According to HSE06, a complex of the O interstitial and the O interstitial in 4H-silicon carbide (4H polytype, charge +1, spin 1/2, about Cs symmetry, nucleus: Si with 1 O at 1.71 Å and 3 C at 1.84 to 1.86 Å, 2.53 Å from the atom with the most spin) (remark: this charge is never the stable one; the isotropic part lacks core polarization) has a principal ²⁹Si hyperfine value (smallest in size) of -29.1 MHz, a principal ²⁹Si hyperfine value (middle in size) of -29.7 MHz and a principal ²⁹Si hyperfine value (largest in size) of -32.1 MHz.
At the HSE06 level, a substitutional Cr impurity at the Si site in β-silicon nitride (charge -1, spin 3/2, about Cs symmetry, nucleus: Si with 4 N at 1.66 to 1.74 Å, 2.97 Å from the atom with the most spin, mean of 2 alike) (remark: the isotropic part lacks core polarization) shows a principal ²⁹Si hyperfine value (smallest in size) of -5.44 MHz, a principal ²⁹Si hyperfine value (middle in size) of -6.42 MHz and a principal ²⁹Si hyperfine value (largest in size) of -7.25 MHz.
According to HSE06, substitutional Be in diamond cubic silicon (charge -1, spin 1/2, about C3v symmetry, nucleus: Si with 3 Si at 2.36 Å and 1 Be at 2.37 Å, with the most spin) (remark: probably depends on the cell's size; the isotropic part lacks core polarization) has a principal ²⁹Si hyperfine value (smallest in size) of -82.7 MHz, a principal ²⁹Si hyperfine value (middle in size) of -82.7 MHz and a principal ²⁹Si hyperfine value (largest in size) of -171 MHz.
At the HSE06 level, a complex of an O-on-N antisite defect and the H interstitial in sinoite (disilicon dinitride oxide) (charge -1, spin 1/2, about C1 symmetry, nucleus: Si with 1 H at 1.47 Å, 1 O at 1.66 Å, 2 N at 1.80 to 1.81 Å and 1 Si at 2.48 Å, 2.48 Å from the atom with the most spin) (remark: this charge is never the stable one; the isotropic part lacks core polarization) shows a principal ²⁹Si hyperfine value (smallest in size) of 18.3 MHz, a principal ²⁹Si hyperfine value (middle in size) of 19.5 MHz and a principal ²⁹Si hyperfine value (largest in size) of -27.6 MHz.
According to HSE06, a complex of a substitutional C impurity at the Si site and a substitutional Ge impurity at the Si site in low quartz (silicon dioxide) (charge +1, spin 1/2, about C1 symmetry, nucleus: Si with 4 O at 1.61 Å, 4.12 Å from the atom with the most spin) (remark: the isotropic part lacks core polarization) has a principal ²⁹Si hyperfine value (smallest in size) of -0.36 MHz, a principal ²⁹Si hyperfine value (middle in size) of -0.40 MHz and a principal ²⁹Si hyperfine value (largest in size) of -1.36 MHz.